DFT results

revPBE+D3 run on NaInO2 (R-3m), biaxially strained by +0.8% in the (0001) plane (remark: doubtful) finished: directionally averaged hole effective mass (harmonic mean) = 2.401 m_e
PBEsol run on Sb2Sn2O7 (Fd-3m) finished: directionally averaged hole effective mass (harmonic mean) = 2.503 m_e, Voigt–Reuss–Hill shear modulus = 74.17 GPa, Young's modulus (Voigt–Reuss–Hill average) = 194.0 GPa, elastic stiffness constant C11 = 277.2 GPa, elastic stiffness constant C12 = 113.7 GPa